DFT results

Calculations on vanadium monosulfide (P-6m2) with r²SCAN yield a maximum spin moment within an atomic sphere of 0.61 μB.
With r2SCAN+rVV10, we obtain for Br1 Cl1 F1 Np1 (R3m) an E above hull of 17 meV/atom, an E_coh of 5.04 eV atom⁻¹, a density of 6.29 g/cm3 and a formation energy E_f calculated with spin–orbit coupling (SOC) of -2.822 eV atom⁻¹.
Calculations on La5 S6 Y1 (C2/m) with r²SCAN yield a La 5d PDOS at EF (states/eV/La atom) of 0.86, a La 4f PDOS at EF (states/eV/La atom) of 0.22, an Y 4d PDOS at EF (states/eV/Y atom) of 0.77 and a S 3p PDOS at EF (states/eV/S atom) of 0.068.
Calculations on Ga1 S4 Ta4 Te4 (F-43m) with HSE06 yield a theoretical energy gap of 0.52 eV.